DFT results

Mn2OsSn (F-43m), at the lattice parameters of Mn2FeSn by PBEsol+DMFT => largest local d moment surviving at long times in the paramagnet 3.367 μ_B, instantaneous d-shell moment (maximum over sites) 3.567 μ_B
Mo3SSe3Te2 (P3m1), at the lattice parameters of Zr3SSe3Te2 by PBEsol+DMFT => largest local d moment surviving at long times in the paramagnet 1.857 μ_B, instantaneous d-shell moment (maximum over sites) 2.461 μ_B
hexagonal Mn3Ge, under biaxial strain of +2.4% in the (0001) plane, other dimensions fixed by PBEsol+DMFT => largest local d moment surviving at long times in the paramagnet 3.318 μ_B, instantaneous d-shell moment (maximum over sites) 3.530 μ_B
L12 AuNi3 by PBEsol+DMFT => largest local d moment surviving at long times in the paramagnet 0.398 μ_B, instantaneous d-shell moment (maximum over sites) 1.027 μ_B, quasiparticle mass renormalisation 2.704